DFT results

Ir(CH$_{2}$CHCH)(CO)$_{3}$ adsorbed on IrAl(110) exposing both Al and Ir atoms; rev-vdW-DF2; shortest Ir-Al distance (adsorbate Ir, surface Al) 2.47 Å; shortest bond between an Ir atom of the adsorbate and an Ir atom of the surface 2.79 Å; shortest C-Ir distance (adsorbate C, surface Ir) 2.05 Å; shortest C-Al distance (adsorbate C, surface Al) 2.31 Å; longest intra-adsorbate Ir-C bond length 2.29 Å; d$_{max}$(C-C) within the adsorbate 1.49 Å